Computed values

We ran PBEsol on B diffusing interstitially in sinoite (Si2N2O) (path: the lowest for long-range travel within one plane, charge -1) (remark: not checked against measurements) and found that its lowest principal value of the migration dipole tensor, P_saddle − ⟨P_ground⟩ with the ground state averaged over its orientations (positive when it dilates the lattice) is -7.7 eV, its intermediate principal value of the saddle-point elastic dipole tensor relative to the orientation-averaged ground state (positive = expansive) is -4.7 eV and its largest principal value of the saddle-point elastic dipole tensor relative to the orientationally averaged ground-state dipole tensor (positive for lattice expansion) is 8.1 eV.